When a free-standing (112) slab, 1.81 nm thick, of tetragonal NbAs (I41md, #109) (16 atomic layers thick, inequivalent surfaces, Nb termination on top) is calculated with PBEsol on rescaled r²SCAN geometries (remark: functionals differ widely on its moments), the largest local magnetic moment on any atom is 0.12 Bohr magnetons, the min. on-site moment μ_min (negative if antiparallel to μ_max) is -0.01 Bohr magnetons and the net magnetic moment per 32-atom cell (sum of atomic moments) is 0.22 Bohr magnetons.
When a free-standing 0.47 nm diameter [111] nanowire of Ni (Fm-3m) (10 atoms per repeat) is calculated with r²SCAN on rescaled PBEsol geometries (remark: a lower magnetic state may have been missed), the largest local magnetic moment on any atom is 0.99 Bohr magnetons, the min. on-site moment μ_min (negative if antiparallel to μ_max) is 0.84 Bohr magnetons and the net magnetic moment per 10-atom cell (sum of atomic moments) is 9.10 Bohr magnetons.